DFT results

| Compound | Space group | System | Theory | Formation energy [eV] |
|---|---|---|---|---|
| Ti5CrC2N4 | P1 | neutral carbon vacancy (next to 2 Cr and 4 Ti), 24-atom supercell, elemental reference states | r²SCAN | 1.01 |